{"compound": "monoclinic MgCdZn2Si2O8", "space_group": "No. 6", "method": "vdW-DF", "remark": "doubtful: it includes the strain energy of another functional's geometry", "mixing energy relative to CdZnSiO4 and MgZnSiO4 in the P2/m structure [meV atom⁻¹]": 8.093}